{"formula": "ZnCdTe₂", "sg": "I4̄2d", "xc": "DFT-r2SCAN", "crystal density [g/cm3]": 5.64, "formation energy with respect to competing phases [meV per atom]": 4, "cohesive energy [eV/atom]": 2.33}
{"formula": "CdSrK₂Sb₂", "sg": "Pmc2₁", "xc": "r²SCAN+rVV10", "crystal density [g/cm3]": 4.36, "formation energy with respect to competing phases [meV per atom]": -18, "cohesive energy [eV/atom]": 2.57}
{"formula": "ilmenite-type MnGeO₃", "measured": "MnGeO3 (orthopyroxene, Pbca): density 4.777 g/cm³ (calculated from lattice constants, X-ray diffraction)", "xc": "r²SCAN+U", "crystal density [g/cm3]": 5.57, "formation energy with respect to competing phases [meV per atom]": -11}
{"formula": "Ti2Ta4Nb5", "sg": "P-1", "xc": "DFT-r2SCAN", "crystal density [g/cm3]": 10.86, "formation energy with respect to competing phases [meV per atom]": 24, "cohesive energy [eV/atom]": 6.65, "DOS at the Fermi level [per eV per atom]": 1.36}
{"formula": "ZnPt₅P", "sg": "P4/mmm", "xc": "DFT-r2SCAN", "crystal density [g/cm3]": 16.96, "formation energy with respect to competing phases [meV per atom]": -44, "cohesive energy [eV/atom]": 5.22, "DOS at the Fermi level [per eV per atom]": 0.40}
{"formula": "SrPdCu", "sg": "Imma", "xc": "DFT-r2SCAN", "crystal density [g/cm3]": 7.35, "formation energy with respect to competing phases [meV per atom]": 45, "cohesive energy [eV/atom]": 3.62, "DOS at the Fermi level [per eV per atom]": 0.25}
{"formula": "Zr₁₆B", "sg": "P3̄m1", "case": "no spin", "xc": "DFT-r2SCAN", "crystal density [g/cm3]": 6.31, "cohesive energy [eV/atom]": 5.75, "DOS at the Fermi level [per eV per atom]": 0.676}
{"formula": "SnThTe", "sg": "P4/nmm", "xc": "r²SCAN+rVV10", "crystal density [g/cm3]": 8.96, "cohesive energy [eV/atom]": 5.26, "DOS at the Fermi level [per eV per atom]": 0.206}